Simulation summary

Ti2AlN MAX phase by vdW-DF2 -> formation energy -1.12 eV per atom
Ba2B10O17 (P-1) by DFT-LDA -> formation energy -2.90 eV per atom
rocksalt PbS by PBE+D3 -> formation energy -0.59 eV per atom [experimental value: formation enthalpy -100.4 kJ/mol, or -0.5203 eV/atom (298 K)]
L21 Ni2ZrSn by r2SCAN+D3 -> formation energy -0.53 eV per atom
Ni3P (I-4) by vdW-DF3-opt2 -> formation energy -0.45 eV per atom [experimental value: formation enthalpy -220.1 kJ/mol (tetragonal, 298 K)]
ZnSO4·7H2O (P2_12_12_1, No. 19) by r2SCAN+D3 -> formation energy -1.20 eV per atom [experimental value: formation enthalpy -1.181 eV/atom (goslarite, 298 K)]
C15 CsBi2 by B3LYP -> formation energy -0.23 eV per atom
B2 TiNi (Pm-3m) by rev-vdW-DF2 -> formation energy -0.37 eV per atom [experimental value: formation enthalpy -15.9 kcal/mol, or -0.345 eV/atom (CsCl type, 298 K)]